Calculated properties

Calculations on CdCl2 (space group R-3m) with r2SCAN0 yield a net spin moment of 0.0 Bohr magnetons per atom. With DFT (r2SCAN), we obtain for a (11-20) slab of trigonal Hf-Ru-Os-Al compound Hf₂Ru₅OsAl₄ (space group #164) (remark: on (11−20), next to Al, Hf, Os and Ru) a final-state energy for N₂ dissociation onto adjacent sites (r2SCAN) of -1.53 eV. Calculations on a (111) slab of cubic hafnium zinc nitride (Hf₆Zn₆N) (space group #227) with DFT (r2SCAN) (remark: on the second side of (111), with the saddle 0.41 eV below the gas) yield a DFT-r2SCAN reaction barrier for H₂ dissociation starting from the free molecule and clean surface of 0 eV. Calculations on hexagonal sodium copper telluride (NaCuTe) (space group #194) with DFT (r2SCAN) yield a calculated electronic band gap of 1.1 eV.